Calculated properties

* Cd2HgS3 (I-4m2), neutral Hg vacancy, under +1% of biaxial strain in the (001) plane, 30-atom cell, from the pure elements: PET-OMat-S (machine-learned potential) energy of formation 2.71 eV
* Tl3SbS3 (R3m), neutral vacant Tl site, relative to the pure elements, supercell of 28 atoms: GGA-PBEsol energy of formation 1.41 eV
* ordered Cd0.5Hg0.5Te (P1), neutral Cu interstitial defect, relative to the pure elements, supercell of 24 atoms: GGA-PBE energy of formation 0.76 eV
* ordered Ge0.875Si0.125 (Amm2), neutral Ge antisite on the Si site, 32-atom simulation cell, Ge-rich chemical potentials: LAK (remark: doubtful: it includes the strain energy of another functional's geometry) energy of formation 0.22 eV
* Hf2Zr2C3 (R3m), neutral vacant Hf site (site 1 of 2), relative to the pure elements, supercell of 28 atoms: WC (remark: doubtful: it includes the strain energy of another functional's geometry) energy of formation 8.33 eV
* ordered CdS0.5Se0.5 (P3m1), neutral vacant Se site (site 2 of 2), relative to the pure elements, supercell of 32 atoms: GGA-PBE (remark: doubtful: it includes the strain energy of another functional's geometry) energy of formation 2.45 eV
* MgHfB4 (Pmmm), neutral Mg antisite on the Hf site, relative to the pure elements, supercell of 24 atoms: PW91 (remark: doubtful: it includes the strain energy of another functional's geometry) energy of formation 2.35 eV
* W3MoS4Te4 (Pm), neutral S vacancy (site 4 of 4), 24-atom cell, from the pure elements: GGA-PBE (remark: doubtful: it includes the strain energy of another functional's geometry) energy of formation 3.18 eV
* Cs2ScAgCl6 (Fm-3m), neutral vacant Cl site, relative to the pure elements, supercell of 30 atoms: AM05 (remark: doubtful: it includes the strain energy of another functional's geometry) energy of formation 3.60 eV
* stannite Cu2HgSnSe4 (I-42m), neutral Se vacancy, 32-atom cell, from the pure elements: LAK (remark: doubtful: it includes the strain energy of another functional's geometry) energy of formation 1.00 eV
* MnP-type PtSi, neutral B interstitial defect, 32-atom simulation cell, Si-rich chemical potentials: GGA-PBEsol energy of formation 4.01 eV
* TiTaNbC3 (I4mm), neutral vacant C site (next to 1 Nb, 1 Ta and 4 Ti), relative to the pure elements, supercell of 30 atoms: revTPSS (remark: doubtful: it includes the strain energy of another functional's geometry) energy of formation 0.87 eV